Task: estimate the rev-vdW-DF2 result for ScBN2 (space group Pmma).
Answer: hole mass (harmonic mean over directions) 0.601 m_e

Q: What does PBE give for the magnesium manganese sulfide MgMnS2 (space group P-4m2) (remark: doubtful)?
A: The hole mass (harmonic mean over directions) is 1.766 m_e.

Q: What does GFN1-xTB (tight binding) give for SnSi5Ge6 (space group C2) ((010) in-plane biaxial strain of -1%)?
A: The hole mass (harmonic mean over directions) is 0.176 m_e, the energy relative to the unstrained cell is 1.644 meV/atom and the mean in-plane stress, positive in tension is -1.117 GPa.

Task: estimate the LDA result for CuHgSBr (space group Pmma) (remark: doubtful).
Answer: hole mass (harmonic mean over directions) 0.901 m_e

Q: What does PBE+D3(BJ) give for Al2PCl2Br (space group P2/m)?
A: The hole mass (harmonic mean over directions) is 1.268 m_e, the shear modulus (Hill average) is 7.33 GPa, the Young's modulus (Hill average) is 18.75 GPa, the Poisson's ratio (Hill average) is 0.279 and the longitudinal speed of sound in a polycrystal is 3.107 km/s.

Task: estimate the r2SCAN result for the hafnium tin oxide HfSn3O8 (space group C222) ((001) in-plane biaxial strain of -1.5%) (remark: doubtful).
Answer: hole mass (harmonic mean over directions) 2.453 m_e

Task: estimate the PBE+D3 result for SiGeS4 (space group P2_1).
Answer: hole mass (harmonic mean over directions) 1.600 m_e

Task: estimate the r²SCAN+rVV10 result for HfPbSi4N8 (space group Pm) (remark: doubtful).
Answer: hole mass (harmonic mean over directions) 1.461 m_e

Q: What does PBEsol+D3(BJ) give for In8TeSSe6 (space group R3m) ((0001) in-plane biaxial strain of -2%)?
A: The hole mass (harmonic mean over directions) is 0.188 m_e.

Q: What does r2SCAN give for Cu2GaAlO4 (space group Pc) (remark: doubtful)?
A: The hole mass (harmonic mean over directions) is 6.362 m_e.

Q: What does PBE give for Al3AsSb2 (space group P3m1) ((10-10) in-plane biaxial strain of -2%)?
A: The hole mass (harmonic mean over directions) is 0.196 m_e.

Task: estimate the PBE result for RbCa4AsO3 (space group P-6m2).
Answer: hole mass (harmonic mean over directions) 2.092 m_e

Task: estimate the GFN1-xTB (tight binding) result for Si2CN4 (space group Aea2) ((001) in-plane biaxial strain of -1%).
Answer: hole mass (harmonic mean over directions) 2.736 m_e, energy relative to the unstrained cell 2.875 meV/atom and mean in-plane stress, positive in tension -3.221 GPa

Task: estimate the PBEsol result for the cadmium zinc scandium oxide CdZnSc4O8 (space group F-43m) (in the unit cell of CdZnIn4O8) (remark: doubtful).
Answer: hole mass (harmonic mean over directions) 0.904 m_e

Task: estimate the rev-vdW-DF2 result for the tungsten molybdenum telluride WMo3Te8 (space group Imm2) (uniaxially strained by +2.4% along [010]).
Answer: hole mass (harmonic mean over directions) 0.699 m_e, energy relative to the unstrained cell 1.619 meV/atom and uniaxial stress, positive in tension 0.883 GPa

Task: estimate the LDA (VWN) result for Lu2Ge2O5 (space group P-3m1).
Answer: hole mass (harmonic mean over directions) 1.846 m_e

Q: What does PBE+D3(BJ) give for InSb3S6 (space group R3m)?
A: The hole mass (harmonic mean over directions) is 0.719 m_e.

Q: What does LDA give for cubic BaCl2 (space group Fm-3m) (+1.5% [001] uniaxial strain, lateral dimensions fixed)?
A: The hole mass (harmonic mean over directions) is 1.059 m_e, the energy relative to the unstrained cell is 1.193 meV/atom and the uniaxial stress, positive in tension is 0.901 GPa.

Q: What does PBEsol give for SnGe7S2Se6 (space group Pm) (+1.6% biaxial (001) strain at constant perpendicular cell length)?
A: The hole mass (harmonic mean over directions) is 0.590 m_e.

Q: What does GFN1-xTB (tight binding) give for the silver copper bromide AgCuBr2 (space group R3m) (uniaxially strained by +2.25% along [0001]) (remark: doubtful)?
A: The hole mass (harmonic mean over directions) is 2.694 m_e.

Q: What does LDA give for InGaSSe (space group R3m) (uniaxially strained by +3% along [11-20])?
A: The hole mass (harmonic mean over directions) is 0.164 m_e.

Q: What does LAK give for the barium nickel fluoride BaNiF4 (space group Cmc2_1) (uniaxially strained by +1.5% along [100]) (remark: doubtful)?
A: The hole mass (harmonic mean over directions) is 3.295 m_e.

Q: What does PBEsol give for Ag2ClI (space group R-3m)?
A: The hole mass (harmonic mean over directions) is 0.432 m_e.

Task: estimate the PBE result for the calcium titanium oxide CaTiO3 (space group Pm-3m) (in the unit cell of CaSnO3) (remark: doubtful).
Answer: hole mass (harmonic mean over directions) 1.299 m_e

Task: estimate the PBEsol result for the indium gallium aluminum phosphide InGa2Al2P5 (space group R3m) ((11-20) in-plane biaxial strain of -1.5%).
Answer: hole mass (harmonic mean over directions) 0.308 m_e, energy relative to the unstrained cell 5.224 meV/atom and mean in-plane stress, positive in tension -2.575 GPa

Task: estimate the optB88-vdW result for Li2TaNbO6 (space group R3) (-3% uniaxial strain along [0001], other dimensions held) (remark: doubtful).
Answer: hole mass (harmonic mean over directions) 2.761 m_e

Q: What does GLLB-SC give for beta-NaFeO2-type MgSiN2 ((010) in-plane biaxial strain of +3%)?
A: The hole mass (harmonic mean over directions) is 1.656 m_e.

Q: What does GFN1-xTB (tight binding) give for Si5Ge3 (space group P-43m) ((111) in-plane biaxial strain of +1.2%) (remark: doubtful: the gap is so narrow that the bands may be inverted)?
A: The hole mass (harmonic mean over directions) is 0.257 m_e.

Q: What does LDA give for the sodium arsenide NaAs (space group P2_12_12_1)?
A: The hole mass (harmonic mean over directions) is 0.551 m_e.

Task: estimate the r2SCAN result for the tantalum vanadium oxide TaVO5 (space group Pnma) (-3.6% biaxial (001) strain at constant perpendicular cell length) (remark: doubtful).
Answer: hole mass (harmonic mean over directions) 1.791 m_e

Q: What does GLLB-SC give for a 2D slab of tungsten sulfide WS2 (+0.5% in-plane biaxial strain)?
A: The hole mass (harmonic mean over directions) is 0.397 m_e.

Task: estimate the r2SCAN result for B3N2P (space group Imm2) (-0.8% uniaxial strain along [100]) (remark: doubtful).
Answer: hole mass (harmonic mean over directions) 0.349 m_e